DFT results

- Mg2Sc2Pt4B (space group I4/mmm): LDA D(E) averaged from about 0.2 eV below to about 0.2 eV above EF 0.467 states/eV per atom
- vanadium tungsten carbide (VWC) (space group P31m, trigonal): HSE06 D(E) averaged from about 0.2 eV below to about 0.2 eV above EF 0.379 states/eV per atom
- Hf-Nb compound HfNb4 (space group C2/m, monoclinic): WC D(E) averaged from about 0.2 eV below to about 0.2 eV above EF 1.471 states/eV per atom
- Hf-Nb-Pd compound Hf3NbPd2 (space group P4mm, tetragonal): mBEEF D(E) averaged from about 0.2 eV below to about 0.2 eV above EF 0.621 states/eV per atom
- Nb-Cu-In compound Nb4CuIn (space group I422, tetragonal): AM05 D(E) averaged from about 0.2 eV below to about 0.2 eV above EF 0.859 states/eV per atom
- Ta-Cr compound TaCr7 (space group I4/mmm, tetragonal): LDA D(E) averaged from about 0.2 eV below to about 0.2 eV above EF 0.653 states/eV per atom
- Hf-Mo-Au compound Hf2MoAu (space group P4/mmm, tetragonal): TPSS D(E) averaged from about 0.2 eV below to about 0.2 eV above EF 0.759 states/eV per atom, average Fermi velocity 4.178 10⁵ m/s
- CuAuAg4 (space group C2/m): HSE06 D(E) averaged from about 0.2 eV below to about 0.2 eV above EF 0.224 states/eV per atom, Voigt–Reuss–Hill shear modulus 24.98 GPa, Young's modulus (Voigt–Reuss–Hill average) 69.24 GPa, Poisson's ratio (Hill) 0.386, longitudinal sound velocity vl (polycrystalline) 3.436 km s⁻¹, isotropic aggregate VS 1.482 km s⁻¹
- bcc Ba: mBEEF D(E) averaged from about 0.2 eV below to about 0.2 eV above EF 1.314 states/eV per atom, average Fermi velocity 3.632 10⁵ m/s
- ZrAl2Ga (space group I4/mmm), on the lattice of ZrAl2Si: PBEsol D(E) averaged from about 0.2 eV below to about 0.2 eV above EF 0.292 states/eV per atom, average Fermi velocity 6.929 10⁵ m/s
- In4NPAs2 (space group P-42m, tetragonal): mBEEF D(E) averaged from about 0.2 eV below to about 0.2 eV above EF 0.052 states/eV per atom
- Al-Ag-Cu compound Al2AgCu5 (space group P4/mmm, tetragonal): MS1 D(E) averaged from about 0.2 eV below to about 0.2 eV above EF 0.294 states/eV per atom